{"compound": "substitutional nitrogen impurity (N_O) in amorphous InGaZnO₄", "system": "O site, original bond lengths Ga–O 1.85 Å, Zn–O 2.05 Å, In–O 2.16 and 2.55 Å", "method": "r2SCAN", "remark": "a learned potential made the glass; not checked against measurements, and a related check on crystals missed; a single hole may be bound too weakly; one site in one model", "U_eff [eV]": 0.28}
{"compound": "O vacancy near the SiO₂/4H-SiC(11-20) interface", "system": "site in the amorphous SiO₂ film, 4.7 Å off interface 2, CN = 2 (Si)", "method": "r2SCAN", "remark": "one site in one model; not converged with the cell's size; the same calculation in HSE06 missed its lab check", "effective U for charge state +1 [eV]": -1.29}
{"compound": "SiO2 on Si(001) under 1.5% biaxial tension", "system": "Si dangling bond (backed by three Si, a centre of the Pb family) near the interface, 0.9 Å from interface 1 on the Si side", "method": "HISS", "remark": "one site in one model; the same calculation in HSE06 failed its lab check", "effective U for charge state 0 [eV]": 1.15}